{"formula": "(101) face of α-cristobalite (SiO2) bearing 4.9 single silanols (≡Si–OH) per square nanometre", "case": "reaction O-SiH3* + OH → O-SiH2(OH)* + H (ligand's substitution by a radical; following O-H* + SiH3(NiPr2) → O-SiH3* + HNiPr2; the grafted Si is bonded to one O of the surface), computational cell spanning 1.63 nm^2", "xc": "HSE06-D3(BJ)//r²SCAN+rVV10", "calculated thin-slab band gap including surface states before the reaction [eV]": 7.51, "E_HOMO (slab, vs. vacuum, before reaction) [eV]": -8.86, "pre-reaction slab LUMO (vs. vacuum) [eV]": -1.35, "calculated energy gap of the reacted thin slab including surface states once any gaseous product has left [eV]": 7.55, "E_HOMO − E_vac of the slab after the reaction step with any gaseous product removed [eV]": -8.89, "E_LUMO of the reacted slab vs. vacuum (any gas-phase product removed) [eV]": -1.34}
{"formula": "otherwise H-passivated Si(001)-(2 × 1) surface", "case": "reaction F* + H* → HF(g) (recombinative desorption) at facing atoms of two dimer rows (Ge-F and Ge-H), computational cell spanning 2.36 nm^2", "xc": "HSE06-D3(BJ)//r²SCAN+rVV10", "remark": "a state with two lone dangling bonds may have a lower, spin-polarized form; its k-points omit Γ, so the gap may be too wide", "calculated energy gap of the reacted thin slab including surface states once any gaseous product has left [eV]": 1.38, "E_HOMO − E_vac of the slab after the reaction step with any gaseous product removed [eV]": -5.30, "E_LUMO of the reacted slab vs. vacuum (any gas-phase product removed) [eV]": -3.91}
{"formula": "H-terminated Ge(110) (one H per surface Ge atom)", "case": "etch step (*Ge)(*GeH)2Ge(CH3) + H2O(g) → (*Ge)(*GeH)Ge(CH3)(OH) + *GeH2 (H2O breaking the Ge-Ge chain bond), lateral cell size: 1.36 nm²", "xc": "r²SCAN+rVV10", "remark": "its k-points omit Γ, so the gap may be too wide", "calculated band gap of the thin slab before the reaction step, including surface states [eV]": 2.12, "calculated thin-slab energy gap with the products still on the surface, taking surface states into account [eV]": 2.02}
{"formula": "H-terminated Si(110) (one H per surface Si atom)", "case": "etch step (*Si)(*SiH)2Si(NH2) + H2O(g) → (*Si)(*SiH)Si(NH2)(OH) + *SiH2 (H2O breaking the Si-Si chain bond), lateral cell size: 1.25 nm²", "xc": "HSE06-D3(BJ)//r²SCAN+rVV10", "remark": "its k-points omit Γ, so the gap may be too wide", "calculated band gap of the thin slab before the reaction step, including surface states [eV]": 2.50, "HOMO level of the slab before the etch step (E_vac = 0) [eV]": -5.50, "E_LUMO (slab, before reaction, vs. vacuum) [eV]": -3.00, "calculated electronic band gap of the thin slab in the transition structure, with surface states included [eV]": 2.45, "calculated thin-slab energy gap with the products still on the surface, taking surface states into account [eV]": 2.46}